Simulation summary

With PBEsol, we obtain for SnCdS2 (C2) a K_0 of 31 GPa.

Calculations on rhombohedral TlPbI3 (thallium lead iodide) (R-3, rhombohedral) with HSE06 yield a K_0 of 13 GPa.

With rVV10, we obtain for trigonal Hf2ZrSe2Te4 (P3m1, trigonal) a K_0 of 30 GPa.

Calculations on monoclinic MgCd3Te3S (Cm, monoclinic) with HSEsol yield a K_0 of 47 GPa.

With rVV10, we obtain for monoclinic Hf2Se3Te (Cm, monoclinic) a K_0 of 32 GPa.

With rVV10, we obtain for YClIBr (C2) a K_0 of 11 GPa.

With PBEsol, we obtain for hexagonal Ni3In2Sb (P6/mmm, hexagonal) a K_0 of 123 GPa.

Calculations on hexagonal Ti3Co2Ag3 (P-62m, hexagonal) with EAM (force field) yield a K_0 of 119 GPa.

With PBEsol, we obtain for cubic TaMn4Ru (F-43m, cubic) a K_0 of 301 GPa.

Calculations on trigonal TlMgAlCl6 (P312, trigonal) with vdW-DF2 yield a K_0 of 23 GPa.

With PBEsol, we obtain for hexagonal BaTe (barium telluride) (P6_3/mmc, hexagonal) a K_0 of 31 GPa. Experimentally, BaTe (Fm-3m) has a bulk modulus of 29.4 GPa (high-pressure x-ray diffraction).

With PET-MAD-S 1.6 (machine-learned potential), we obtain for orthorhombic MgCdZn3Te5 (Imm2, orthorhombic) a K_0 of 42 GPa.

Calculations on tetragonal Ba2Sr2P2O (I4/mmm, tetragonal) with GAM yield a K_0 of 44 GPa.

Calculations on hexagonal MoCu2Al (P6_3/mmc, hexagonal) with PBEsol yield a K_0 of 172 GPa.

With MACE-MPA-0 (machine-learned potential), we obtain for LaAgAlIn (F-43m) a K_0 of 60 GPa.

Calculations on Sr2CaCu (P4mm) with PBEsol yield a K_0 of 21 GPa.